According to transition-state theory with Eckart tunneling on PW6B95-D3(BJ)//ωB97X-D3(BJ) (ωB97X-V for some structures), the gas-phase reaction WCl6 + CH3SH → W(CH3S)Cl5 + HCl (remark: the same calculation in ωB97M-V missed its lab check on rates) has a log10 k_HPL at 100 °C (k in cm³/molecule/s) of -25.6, a log10 k_HPL at 200 °C (k in cm³/molecule/s) of -23.1, a log10 k_HPL at 300 °C (k in cm³/molecule/s) of -21.4 and a log10 k_HPL at 400 °C (k in cm³/molecule/s) of -20.2. According to rev-vdW-DF2, N2 on the (111) surface of iridium precovered with 9.7 oxygen atoms per nm² (lateral cell area: 1.03 nm²) (remark: the search may have missed a lower arrangement of the layer) has a Bader net charge Q_ads of 0.00 e, an adsorption-induced work function change of -0.03 eV and a highest harmonic vibrational frequency of the adsorbate of 2349 cm^-1. At the r²SCAN molecular dynamics level, the recoil ejection of SiF2 from the surface of siloxane-bridged (0001) face of α-quartz SiO2, starting bare, with an added HF loading of 4.9 per nm² (SiF2 launched as a whole with 17.77 eV along the outward normal, its Si having 2 bonds to surface O and lying 1.34 Å below the outermost atom, 1.44 nm² surface cell, T = 0 K, single trajectory) (remark: may be off, as the trajectory didn't conserve energy well) shows an off-normal angle of the SiF2O trajectory as it gets clear of the surface of 34 deg, an E∥ of SiF2O as it clears the surface of 0.22 eV, a kinetic energy of SiF2O in its center-of-mass frame as it clears the surface of 0.94 eV, a kinetic energy of the substrate when the SiF2O group clears the surface of 5.30 eV and a maximum substrate atom displacement at the moment of SiF2O escape of 1.77 Å. At the ωB97X-D3(BJ) level, gaseous Ni(CO)2(NCMe) (name: (acetonitrile)dicarbonylnickel) shows a shortest Ni–C bond length (central atom to ligand) of 1.772 Å, a maximum centre-to-ligand Ni–C distance of 1.825 Å, a Ni-N internuclear distance of 1.965 Å, a θ_C-Ni-C of 113 deg, a smallest angle subtended at nickel by its carbon and nitrogen neighbours of 105 deg and a largest angle subtended at Ni by C and N of 141 deg. At the ωB97M-V//ωB97X-D3(BJ) level, the gas-phase ligand exchange SiH2I2 + Al(N(CH3)2)3 → SiHI2N(CH3)2 + AlH(N(CH3)2)2 shows an Eckart tunneling correction factor for the highest transition state at 100 °C of 1, an Eckart tunneling correction factor for the highest transition state at 200 °C of 1, an Eckart tunneling correction factor for the highest transition state at 300 °C of 1 and an Eckart tunneling correction factor for the highest transition state at 400 °C of 1. At the r²SCAN+rVV10 level, a slab model of the orthorhombic Pca21 ZrO2 (001) surface (free-standing, 6 cation layers) (bulk polarization along c, 1×2 supercell (53 Å²) containing 2 Ga in place of Zr in the central layers and 1 O vacancy, with 2 OH⁻ bound to the positive termination and as many H⁺ to the negative) (remark: not checked against measurements; the doped film is only metastable) shows an effective coordination number averaged over Ga sites of 4.1, an average Ga–ligand distance in the first coordination shell of 1.914 Å, a mean net atomic charge of Ga from Bader analysis of 1.94 e, a shortest interatomic distance d(Ga–Ga) of 5.24 Å, a min. V_O–Ga spacing of 2.17 Å and an avg. bond-vector change (far from dopants) of 0.15 Å. According to DFT (r2SCAN), diffusion of the pair of substitutional P and a vacancy on Al sites along the (112)[1-10] symmetric tilt grain boundary in θ-CuAl2 (remark: not checked against measurements) has a segregation energy relative to the same defect in bulk CuAl2 (negative = favourable) of -0.94 eV. At the hybrid DFT (HSE06) level, Li replacing Al complexed with Ti replacing Al in w-aluminum nitride (charge -2, spin 1/2, about Cs symmetry, nucleus: N with 3 Al at 1.85 to 1.89 Å and 1 Ti at 2.03 Å, 2.03 Å from the atom with the most spin, mean of 2 alike) shows a p-projected spin magnetization within the atom's PAW sphere of 0.001 electrons. According to PBE0-D3(BJ) on r²SCAN+rVV10 geometries, one Kr atom in methyl-terminated OSG (SiCOH) with Me/Si = 1.0 (Si22C22O33H66 cell) (at the bottleneck of one simulation cell, centered 1.96 Å from the nearest atom of the unperturbed glass, shortest guest–host contact Kr···H 2.66 Å) (remark: not checked against measurements; the glass is a bond-switching model) has a percolation barrier for permeation through the glass, measured from the free gas of 0.71 eV and an energy barrier for diffusion along the easiest path through the glass (highest point minus lowest-energy site) of 0.85 eV. At the harmonic transition-state theory on r²SCAN+rVV10//rev-vdW-DF2 level, the reaction RuCl4* → RuCl3* + Cl* on Al-terminated RuAl(100) precovered with 2.8 CH3CH(CH2)CH3 per nm² (1.07 nm² cell) (remark: the same calculation in rev-vdW-DF2 missed its lab check on clean surfaces' barriers; the layer rearranges into a higher form than its reference, and a lower one may exist; may be too fast, as any rise to the separated fragments isn't counted; may be bound too weakly, as this method favours another spin) shows a decadic logarithm of the forward rate coefficient in s⁻¹ at 200 °C of 8.7, a decadic logarithm of the forward rate coefficient in s⁻¹ at 300 °C of 9.5 and a decadic logarithm of the forward rate coefficient in s⁻¹ at 400 °C of 10.0. According to HSE06 ΔSCF on r²SCAN+rVV10 geometries, a C atom (bonded to 2 H, C and S) of intact adsorbed EtSH on hydroxylated (0001) surface of wurtzite ZnO with 5.6 bridging OH groups per nm² (adsorbate coverage of 0.92 per nm²) (remark: not checked against measurements; the slab has an unscreened polarization field; at best metastable, as a reacted form is lower; a bond of the surface opens) has a carbon 1s core-level binding energy shift relative to C with 2 H, C and S neighbours in gaseous EtSH of -2.06 eV. According to r²SCAN+rVV10, SiHCl3 adsorbate on a bare β-Si3N4(0001) slab (molecular adsorbate, areal density 0.67 nm⁻²) (remark: the surface is metastable, as it has a lower form; at best metastable, as a reacted form is lower in r2SCAN+rVV10) has a sum of the net atomic Bader charges over the adsorbate of 0.00 e and an adsorption-induced vacuum level shift of -0.68 eV. According to hybrid DFT (HSE06), a substitutional fluorine impurity (F_O) in amorphous In-Ga-Zn-O of composition In:Ga:Zn = 1:4:1 (remark: a learned potential made the glass; not checked against measurements; some of the neutral vacancies are shallow in r2SCAN, and may ionise in a larger cell) has a standard deviation over sites of the Fermi level, counted upwards from the conduction band minimum, at which the ion takes two electrons and parts into a neutral O vacancy and a distant ion (charge +1) of 0.28 eV. According to DFT (r2SCAN), N replacing O complexed with Si replacing Y in cubic yttrium oxide (Ia-3) (charge +2, C1 symmetry, atom: the defect's Si, with 3 O and 1 N as neighbours) has an Einstein frequency along the stiffest axis (all other atoms fixed) of 609 cm^-1, a middle principal Einstein frequency of the atom with the rest of the lattice held fixed of 597 cm^-1 and an Einstein-oscillator wavenumber ν̃_E for one atom vibrating along its axis of smallest force constant in an otherwise rigid lattice of 565 cm^-1. At the RPBE level, diffusion of F along the coincidence interface between Cu(111) and N-terminated TiN(111) (lattices matched 4:3 by surface cells, in-plane rotation 30°, TiN lattice strained to fit by -2.4% and -2.4%) (remark: the same calculation in r2SCAN missed its lab check; an idealized interface) shows an energy penalty for substitutional occupancy by F relative to its most stable state there of 0.09 eV and an excess energy of the F_Cu–V_Cu defect complex over the most favorable F state there of 0.00 eV. At the LAK on r²SCAN geometries level, InN (space group P6_3mc) doped with 8.9×10²⁰ cm⁻³ of Se replacing 2.78% of the N atoms (periodically repeated neutral dopants, lattice constants fixed at the undoped r2SCAN values, no SOC) (remark: the same calculation in HSE06 missed its lab check) shows a rigid-band optical mass m*_opt along c of the undoped crystal at matched electron density of 0.391 mₑ and an optical effective mass normal to c of the undoped host at the same electron density in the rigid-band approximation of 0.425 mₑ. At the HSE06-D3(BJ)//r²SCAN+rVV10 level, the etch step Br2(g) → Br (on 1 Hf and 1 O) + Br (on 2 Hf), with the surface's Hf-O formed, and Hf-O parted (Br2 breaking its Br-Br bond) on clean monoclinic HfO2(001) surface (A = 1.06 nm² per surface cell) (remark: not checked against measurements; a higher saddle may lie on the way; the saddle covers only a later part of the step; the saddle covers only part of the step; the surface is metastable, as it has a lower form) shows a reverse reaction barrier of 0.47 eV. According to HISS, a single silicon vacancy near the boundary between SiO2 and (110) Si0.75Ge0.25 epitaxially strained to Si (interface 1, 8.7 Å into the Si0.75Ge0.25 layer, first shell 3 Ge + 1 Si, EF at the VBM (Si0.75Ge0.25), μ_Si from elemental Si) (remark: one site in one model; not checked against measurements) has a formation energy of the +2 charge state of 4.01 eV, a formation energy of the 0 charge state of 3.90 eV, a formation energy of the -1 charge state of 4.69 eV, a formation energy of the -2 charge state of 5.88 eV and a formation energy of the -3 charge state of 7.32 eV. At the LDA on r²SCAN+rVV10 geometries level, a free-standing wurtzite (P6_3mc) ZnO(10-10) slab with 6 cation layers ((2×1) surface supercell, unpassivated, 1 Ga_Zn + 1 N_O per 34 Å², dopants in the top cation layer) (remark: the same calculation in r2SCAN+rVV10 missed its lab check) shows a Ga segregation energy from the middle of the slab, negative values favourable of -0.747 eV per Ga. At the LAK on r²SCAN geometries level, an O atom (bonded to 1 In and 2 Ga; to 2 In and 2 Ga without the defect; 2.60 Å from the defect) at an O vacancy holding two H (charge +2; as one H on metal and a hydroxyl; the missing O was bonded to 1 In, 2 Ga and 1 Zn; nearest metals Ga at 1.7 Å, Zn at 2.0 Å, In at 2.2 Å, Ga at 2.9 Å and In at 3.8 Å) in amorphous In-Ga-Zn-O (In:Ga:Zn = 2:1:1) (remark: such values missed their lab check; a learned potential made the glass) shows a ¹⁷O QCC (C_Q) of -4.19 MHz. According to optB88-vdW on rev-vdW-DF2 geometries, an ordered monolayer of the carboxylic acid C7HF5O2 (R-COOH → RCOO* + H*, R = pentafluorophenyl, H* on a surface anion) on bare m-WO3(001) surface (1-molecule cell, 1.84 molecules/nm²) (remark: this kind of calculation missed its lab check; such changes were mostly too negative; protons moved, so the layer isn't quite the equation's product) has a work function shift relative to the uncoated surface, from the vacuum potential step in the absence of band bending of -0.81 eV. At the r²SCAN with HSE06 band edges level, N replacing O in ordered Mg0.5Zn0.5O (Pmc21) (ordered alloy, 2a site coordinated by 2 Mg and 2 Zn at an average distance of 1.98 Å, under the growth conditions most favorable for this defect, Δμ_N = -1.03 eV and Δμ_O = -3.28 eV relative to the elemental phases) (remark: the host itself is unstable; the chemical potentials are unsure; not checked against measurements) shows a defect formation energy at the valence band maximum (q = +2) of 1.53 eV, a defect formation energy at the valence band maximum (q = +1) of 2.07 eV, a defect formation energy at the valence band maximum (q = 0) of 3.05 eV, a defect formation energy at the valence band maximum (q = -1) of 5.48 eV and an E_form (EF at midgap) of 3.05 eV. At the DFT (r2SCAN) level, V_C near the SiO2/4H-SiC(1-100) interface (depth 0.2 Å on the 4H-SiC side of interface 1, 1O+3Si coordination) (remark: one site in one model; one charge is only metastable; the defect moves or rebonds away from this site; its rebonding leaves an atom further out short of a bond; not converged with the cell's size; the same calculation in HSE06 missed its lab check) shows an E(0/-2) − EV in terms of the 4H-SiC valence band edge of 3.32 eV and an E(-1/-2) − EV in terms of the 4H-SiC valence band edge of 3.31 eV. According to DFT (r2SCAN), Sn-segregated Cu(111)/Mo(110) coincidence interface (most favourable solute site, one atom per 1.11 nm² of interface, 10:8 surface-cell matching, twisted by 5.3°, Mo lattice strained 0.3% and -1.7%) (remark: an idealized interface, with no sites tried inside the Mo) has a shortest Sn-Cu distance from the solute of 2.58 Å, a shortest Sn-Mo distance from the solute of 2.76 Å, a Sn solute charge from Bader analysis of 0.17 e and an atomic volume of the Sn solute (Voronoi) of 13.7 Å³. According to DFT (r2SCAN), O replacing F in rutile magnesium fluoride has a Q_Bader(O), q = +3 of 0.30 e. According to LC-ωPBE, a three-coordinated Si dangling-bond site (all three neighbours O) near the interface of SiO2 on a Si(111) substrate, interface model 2 (1.2 Å into the amorphous SiO2 from interface 1, total charge 0, reaction: Si• + H2 → Si-H + H) (remark: one path at one site in one model; the same calculation in HSE06 missed its lab check) has an activation barrier in the forward direction of 0.48 eV, an Ea,rev of 0.26 eV and a reaction energy of 0.22 eV. At the rev-vdW-DF2 level, the elementary reaction SiCl2N(CH3)2* → N(CH3)2* + SiCl2* on the Sc–Si termination of ScSi(010) (indices for a cell with c < a < b) (remark: this method missed its lab check; further bonds break past the saddle) shows a forward barrier Ea,fwd, referenced to the adsorbed reactant of 0.88 eV. At the PBE0-D3(BJ)//ωB97X-D3(BJ) level, the product complex of the gas-phase ligand exchange Sc(MeCp)3 + Al(CH3)3 → Sc(MeCp)2(CH3) + Al(MeCp)(CH3)2 (calculated as a singlet) (remark: not checked against measurements) shows an enthalpy change from the free reactants at 298 K of -70.6 kJ mol⁻¹. According to DFT (LDA), a bilayer of ZrSSe (Se-Zr-S from the bottom) on ZrSSe (S-Zr-Se from the bottom) in AbC AbC stacking (stacking listed bottom to top, anions in uppercase) (remark: not checked against measurements) has an energy of the valence band top measured from the vacuum level above of -5.860 eV and a CBM vs. vacuum (top surface) of -5.456 eV. According to r²SCAN on HSE06 geometries, a substitutional Cu dopant in diamond-cubic germanium (at the measured lattice, charge -2, spin 1/2, about Cs symmetry, nucleus: Ge with 4 Ge at 2.45 to 2.46 Å, 4.1 Å from the atom with the most spin, mean of 2 alike) (remark: probably depends on the cell's size; sensitive to the k-mesh) has an atomic spin population (Voronoi partitioning) of 0.029 electrons. At the harmonic transition-state theory on rev-vdW-DF2 level, Ta(NH2)F5* dissociation to Ta(NH2)F4* + F* over ε-TaN(10-11) with N termination (remark: this method missed its lab check on barriers; a bond is so stretched that an adsorbate may be little more than its pieces) shows a decadic logarithm of the forward rate coefficient in s⁻¹ at 200 °C of 12.1, a decadic logarithm of the forward rate coefficient in s⁻¹ at 300 °C of 12.3 and a decadic logarithm of the forward rate coefficient in s⁻¹ at 400 °C of 12.4. According to r²SCAN+rVV10 with HSE06 band edges, a Li interstitial in ordered Ga0.5Al0.5Sb (P-4m2) (atomically ordered alloy) (remark: a lower state may be missing) has an upper limit of the stable charge-state range of 1 e and a lowest charge state that is stable of 0.00 e.